Simulation summary

InAlN2 (Pna21, No. 33), +2% axial strain in the [010] direction; r²SCAN; effective mass of electrons: 0.21 m0
calcite-type gallium orthoborate (R-3c, No. 167), -1.2% (0001) biaxial strain; GGA-PBEsol; effective mass of electrons: 0.61 m0
PbGeO2 (P4/nmm); DFT-LDA; effective mass of electrons: 0.31 m0
YScInN3 (I4mm), -2% biaxial strain in the (100) plane; rev-vdW-DF2 (remark: doubtful); effective mass of electrons: 0.29 m0
1:2 ordered perovskite barium magnesium niobium oxide; r²SCAN; effective mass of electrons: 0.80 m0
Cu2GaAlO4 (P-3m1), +1% uniaxial strain along [11-20]; revTPSS; effective mass of electrons: 0.54 m0
Li2TaNbO6 (C2, No. 5), +1.5% uniaxial deformation along [010], cell otherwise fixed; WC; effective mass of electrons: 2.04 m0
AlBP2 (P3m1, No. 156); GGA-PBE; effective mass of electrons: 0.43 m0
InGaAlP3 (Cc); DFT-LDA; effective mass of electrons: 0.11 m0
titania (P3121, No. 152), -1% axial strain in the [0001] direction; DFT-LDA; effective mass of electrons: 1.16 m0; vs experimental value: unstrained TiO2 (anatase, I41/amd): electron mass = 1 m_e (single crystal)
HfSnTe4 (I-4, No. 82), -1.2% (001) biaxial strain; optB88-vdW (remark: doubtful: the gap is so narrow that the bands may be inverted); effective mass of electrons: 0.60 m0
ZrCl4 (P2/c); r²SCAN+D3(BJ) (remark: doubtful); effective mass of electrons: 3.11 m0
SrCaZr2O6 (Pmm2, No. 25); GGA-PBEsol; effective mass of electrons: 0.62 m0
In5Ga3Te3Se5 (Cm, No. 8), -3% axial strain in the [010] direction; DFT-LDA; effective mass of electrons: 0.06 m0
K2TaSbO6 (Fm-3m); GGA-PBE; effective mass of electrons: 0.34 m0
TaNbP2O10 (Pm, No. 6); r²SCAN (remark: doubtful); effective mass of electrons: 6.43 m0
TiSiC2 (P3m1, No. 156), pressurized to 6 GPa; GGA-PBEsol; effective mass of electrons: 0.89 m0
HfPtS4 (P2/m, No. 10); optB88-vdW (remark: doubtful: the k-points may have missed a band edge, or a crossing of bands); effective mass of electrons: 0.41 m0
lead metastannate (P4mm, No. 99); MS2; effective mass of electrons: 0.27 m0
SnSiO4 (Cc, No. 9); LAK; effective mass of electrons: 0.49 m0
ZrTiO4 (Pmmm), +1% uniaxial strain along [001]; GGA-PBE (remark: doubtful); effective mass of electrons: 1.09 m0
YSc2AlN4 (I4/mmm, No. 139); LAK; effective mass of electrons: 0.31 m0
SnSi4C5 (Cm, No. 8), +1% axial strain in the [010] direction; GGA-PBEsol (remark: doubtful); effective mass of electrons: 0.29 m0
InGaAl3N5 (R3m, No. 160), +2% (0001) biaxial strain; r²SCAN; effective mass of electrons: 0.22 m0